Simulation summary

When Hf(cyclo[CCHCHCHCH])(NH)Cl adsorbed on Hf/N-terminated HfN(100) is calculated with rev-vdW-DF2, the shortest bond from adsorbate Hf to surface N is 2.17 Å, the shortest bond from adsorbate Hf to surface Hf is 3.06 Å, the shortest bond from adsorbate C to surface Hf is 2.32 Å, the shortest bond from adsorbate Cl to surface Hf is 2.67 Å, the shortest bond from adsorbate N to surface Hf is 2.11 Å and the longest Hf-C bond length within the adsorbate is 2.56 Å.